crystal  symmetry  case  method  calculated bandgap energy [eV]
Po$_{3}$AsP  P2/m  SL with (m, n) = (1, 1)  HSE06+D3(BJ)  0.00
ZrSeTe  P-3m1  -  BEEF-vdW  0.00